Calculated properties

| Formula | Space group | System | Theory | Remark | Result |
|---|---|---|---|---|---|
| ordered NaTa0.5Nb0.5O3 | P4mm | - | GGA-PBE | without LO-TO splitting | top optical phonon 871 cm⁻¹ |
| ZrCuInBi | P4/nmm | -1% biaxial strain in the (001) plane | MACE-MPA-0 (machine-learned potential) | - | energy relative to the unstrained cell 1.879 meV/atom; mean in-plane stress, positive in tension -1.430 GPa |